## Sr2PdPt2 (space group C2/c, #15)
DFT-r2SCAN results
volume: 23.1 Å³ per atom